First-principles data

Y₂MnGa₆ in Fm3̄m, #225; r2SCAN; E_form: -0.59 eV atom⁻¹
Zr9O2N4 in P-3c1; r2SCAN (remark: metallic, and in good metals electrons carry most of the heat); electronic thermal conductivity κe at 300 K estimated using the Wiedemann-Franz law: 12 W m⁻¹ K⁻¹; B/G: 1.67; speed of longitudinal sound waves: 7.17 km s⁻¹; shear sound velocity: 4.14 km s⁻¹; Debye sound velocity vD: 4.60 km s⁻¹; Debye temperature (ΘD): 562 K; amorphous limit of the lattice thermal conductivity: 1.4 W m⁻¹ K⁻¹
Zn4P6N12Se in I-43m; HSE06; calculated Eg^dir: 5.93 eV; calculated Eg (with SOC): 5.86 eV
ScMg₂Zr in P4mm, #99; r2SCAN; Sc 3d partial density of states at the Fermi level per eV per Sc atom: 0.49; Zr 4d partial density of states at the Fermi level per eV per Zr atom: 0.44
VCo₁₀B₃ in Fm3̄m, #225; r2SCAN; nearest-neighbour bond length d(Co–B): 2.06 angstrom; nearest-neighbour bond length d(V–Co): 2.33 angstrom
Pd7P in Aea2; r2SCAN; E_form: -0.23 eV atom⁻¹
Sr2Pd6Bi in C2/m; r2SCAN; modulus of elasticity in shear: 23.5 GPa; elastic modulus (E): 65.0 GPa; Poisson's ratio σ: 0.38; density ρ: 9.08 g/cm³; bulk modulus: 89.4 GPa; universal anisotropy factor AU: 1.2
post-perovskite calcium ruthenium trioxide; r2SCAN; occupation n_4d per Ru atom: 5.9; barycentre of the filled part of the Ru 4d band referenced to the valence band edge Ev: -3.58 eV; occupation n_2p per O atom: 5.0; barycentre of the filled part of the O 2p band referenced to the valence band edge Ev: -4.06 eV
Ca₂MgPt₄Ga₃ in P4̄m2, #115; r2SCAN; stiffness coefficient c11: 138 GPa; stiffness coefficient c12: 90.8 GPa; stiffness coefficient c13: 93.5 GPa; stiffness coefficient c33: 172 GPa; stiffness coefficient c44: 37.4 GPa; stiffness coefficient c66: 54.0 GPa
SrFePuO6 in P-31c; r2SCAN+U; convex hull distance ΔE_hull: 72 meV/atom; density ρ: 6.08 g/cm³; ΔHf (incl. SOC): -2.554 eV atom⁻¹
Sc₅Te in P4/mmm, #123; r2SCAN; average Bader volume per Sc atom: 19.9 Å3; average Bader volume per Te atom: 35.4 Å3
Bi₆NbO₁₂ in R3̄, #148; r2SCAN; ρλ product along the least favorable axis: 76.3 ×10⁻¹⁶ Ω m²